Calculations on the TaRu$_{2}$Fe(110) surface [Fm-3m, no. 225] (6.5 Å film) with r2SCAN yield an electron work function of 4.69 eV.
With HSE06, we obtain for the MoCo$_{2}$(10-10) surface [P6$_{3}$/mmc, no. 194] (12.0 Å film) (remark: doubtful) an electron work function of 4.41 eV.
With PBEsol, we obtain for the YRhBi$_{2}$(100) surface [P4/nmm, no. 129] (6.8 Å film) an electron work function of 3.97 eV.
Calculations on the La$_{2}$RhAl$_{4}$Ge$_{2}$(100) surface [I4/mmm, no. 139] (6.4 Å film) with r2SCAN yield an electron work function of 3.70 eV.
With HSE06, we obtain for the Fe$_{3}$Sn(10-10) surface [P6$_{3}$/mmc, no. 194] (4.6 Å film) an electron work function of 4.48 eV.
Calculations on the V$_{3}$Zn$_{3}$Al(0001) surface [P6$_{3}$/m, no. 176] (4.3 Å film) with PBEsol yield an electron work function of 4.59 eV.
With HSE06, we obtain for a slab model of the (001) surface of Ba$_{3}$Sr (about 14 Å thick ({110} on the underlying cubic axes), with Hg for the outermost Ba) (remark: doubtful: this k-mesh is coarse for a metal) an electron work function of 2.61 eV.
With mBEEF, we obtain for the BaIrO$_{3}$(10-10) surface [P6$_{3}$mc, no. 186] (19.8 Å film) an electron work function of 3.12 eV.
With TM, we obtain for the YbGa$_{2}$Al$_{2}$(100) surface [I4/mmm, no. 139] (4.1 Å film) (remark: doubtful: the cell isn't fully relaxed) an electron work function of 4.18 eV.
With PBEsol, we obtain for a slab model of the (010) surface of LuNi (about 8 Å thick, with Sc for the outermost Lu) an electron work function of 3.80 eV.
Calculations on the MnIr$_{2}$Al$_{4}$(0001) surface [R-3m, no. 166] (13.4 Å film) with optB88-vdW yield an electron work function of 4.11 eV.
Calculations on an ultrathin sheet of Sn$_{2}$Te$_{3}$ [Pnma, no. 62] (2 layers) with LDA yield an electron work function of 4.90 eV.
Calculations on a slab model of the (110) surface of La$_{3}$Ag$_{2}$Zn (about 11 Å thick ({110} on the underlying cubic axes), with Y for the outermost La) with HSE06 yield an electron work function of 3.27 eV.
With HSE06, we obtain for the TaV$_{5}$C$_{6}$(010) surface [C2/m, no. 12] (4.4 Å film) an electron work function of 4.38 eV.
With r2SCAN, we obtain for the Si$_{3}$C$_{2}$Ge(010) surface [Cm, no. 8] (9.3 Å film) an electron work function of 4.54 eV.
Calculations on the Ca$_{2}$AgIn(110) surface [Pmma, no. 51] (9.1 Å film) with HSE06 yield an electron work function of 3.11 eV.
Calculations on the Fe$_{8}$Al$_{2}$Si(100) surface [C2/m, no. 12] (15.0 Å film) with HSE06 (remark: doubtful) yield an electron work function of 3.95 eV.
With r2SCAN+rVV10, we obtain for the (100) surface of SrCo2GeN [Cmcm] (5.8 Å film) an electron work function of 3.77 eV.
With PBEsol, we obtain for the ZrNbAlC(11-20) surface [P-6m2, no. 187] (7.9 Å film) an electron work function of 3.30 eV.
With r2SCAN+SOC, we obtain for the TiCo$_{5}$(100) surface [Cmmm, no. 65] (3.5 Å film) (remark: doubtful) an electron work function of 4.11 eV.
Calculations on the MgPd$_{5}$Ag$_{4}$(110) surface [P4/mmm, no. 123] (4.5 Å film) with vdW-DF-C09 (remark: doubtful) yield an electron work function of 4.76 eV.
Calculations on the MnFe$_{2}$Al$_{3}$(101) surface [P4/mmm, no. 123] (10.8 Å film) with r2SCAN (remark: doubtful) yield an electron work function of 4.20 eV.
With vdW-DF2, we obtain for a slab model of the (010) surface of Sc$_{7}$Rh$_{2}$Se$_{2}$ (about 14 Å thick (on the ordered crystal's own axes)) an electron work function of 4.13 eV.
Calculations on the Nb$_{3}$Pd$_{2}$(101) surface [I4/mmm, no. 139] (11.0 Å film) with r2SCAN+SOC yield an electron work function of 4.24 eV.
Calculations on the Mg$_{2}$Ag$_{3}$In(010) surface [Cmmm, no. 65] (6.9 Å film) with PBEsol yield an electron work function of 4.27 eV.
With BEEF-vdW, we obtain for the NiAuSn$_{4}$(101) surface [P4/mmm, no. 123] (11.2 Å film) an electron work function of 4.32 eV.
Calculations on the SrNiSi$_{2}$(10-10) surface [R-3m, no. 166] (5.6 Å film) with TM yield an electron work function of 3.42 eV.
Calculations on a (100) film of HfZrMo (about 8 Å thick, with Ti for the outermost Zr) with LDA yield an electron work function of 3.13 eV.
Calculations on the Au$_{2}$CuSn$_{4}$(001) surface [C2/m, no. 12] (5.9 Å film) with r2SCAN (remark: doubtful) yield an electron work function of 4.27 eV.
With r2SCAN+rVV10, we obtain for an ultrathin sheet of RuI$_{3}$ [R-3, no. 148] (3 layers) an electron work function of 5.55 eV.
With r2SCAN, we obtain for the (100) surface of Ag4Cu [P4/nmm] (4.3 Å film) (remark: doubtful: the cell's symmetry or starting geometry may have kept it from a lower structure) an electron work function of 4.21 eV.
With r2SCAN+rVV10, we obtain for the (10-11) surface of Ta7Ni6 [R-3m] (8.3 Å film) an electron work function of 4.44 eV.